1. w-AlN, substitutional Na impurity at the Al site, charge +2, spin 1, about C3v symmetry, nucleus: Na with 4 N at 2.21 to 2.28 Å, part of the defect, 2.21 Å from the atom with the most spin: PBEsol on HSE06 geometries (remark: the ground state is unsure; may be spin-contaminated; the isotropic part lacks core polarization) a$_{iso}$(²³Na) 22.4 MHz, ²³Na axial hyperfine parameter b (with A∥ = a + 2b) -8.69 MHz